First-principles data

Cs2CaTeS (#46)
functional: HSE12
remark: doubtful: the cell and its end members may not have kept one structure
mixing energy relative to Cs2CaTe2 and Cs2CaS2 in the Ibam structure: 8.293 meV atom⁻¹